Calculated properties

formula  symmetry  theory  result
Ga13O6Se9  C2  r2SCAN meta-GGA  ρ 5.01 g/cm³; E_compound − E_competing phases 64 meV per atom; atomization energy per atom 3.87 eV per atom
Na₃BeF₅  P4̄3m, No. 215  r2SCAN meta-GGA  ρ 2.58 g/cm³; atomization energy per atom 4.41 eV per atom